{"formula": "orthorhombic scandium orthoaluminate", "sg": "#62", "xc": "DFT-r2SCAN", "ρ [g cm⁻³]": 3.55, "E_hull (compound itself excluded from the hull) [meV/atom]": 33, "cohesive energy [eV atom⁻¹]": 6.78, "experimental value": "ScAlO3 (perovskite, Pnma): density = 4.28 g/cm³"}